Simulation summary

A (100) slab of Y2MgGa2 intermetallic (P4/mbm) was studied in PBE, where its surface energy equals 1.2 J/m².

Within PBE-D4, Cu on framework Al in siliceous CHA zeolite with 3 Ge is found to have a CO binding energy of 141 kJ/mol, a N2 binding energy of 63.1 kJ/mol, a CO2 binding energy of 41.1 kJ/mol and a pore-limiting diameter (PLD) of 3.0 Å.

Within r²SCAN, Ti3As4Se2S4 (P-3m1) is found to have a mean atomic volume of 22 Å^3/atom.

Eu2YO4Br (R-3m) was studied in r²SCAN, where its ΔH_f equals -3.1 eV per atom.